Simulation summary

PET-OMat-S (machine-learned potential) predicts that the neutral Li interstitial in Hf₃S₂Se₃Te (P3m1, No. 156) (36-atom cell, μi = μi(pure element)) (remark: doubtful: it includes the strain energy of another functional's geometry) has a formation energy of -1.41 eV. DFT (PBEsol) gives the (0001) surface of W₂Mo₅ (R-3m, No. 166) (6.3-Å-thick slab) a vacuum work function of 3.99 eV. DFT (PBE) predicts that CoTc (P4/mmm) (remark: doubtful) has a ΔE_mix vs. Fm-3m Tc and Fm-3m Co of 8.572 meV/atom. DFT (PBE) predicts that the (11-20) surface of NbMoN₂ (P-6m2, No. 187) (8.8-Å-thick slab) has a vacuum work function of 4.11 eV.